We ran r2SCAN with the gap of HSE06, with independent particles on Zn3BeTe4 in I-42m and found that its highest principal long-wave refractive index is 2.70 and its energy of the single oscillator that stands for its dispersion is 5.3 eV. When gamma-Ag2WO4 in Fd-3m, No. 227 (gap: own) is calculated with r2SCAN, with independent particles, the highest principal long-wave refractive index is 2.19 and the energy of the single oscillator that stands for its dispersion is 6.9 eV.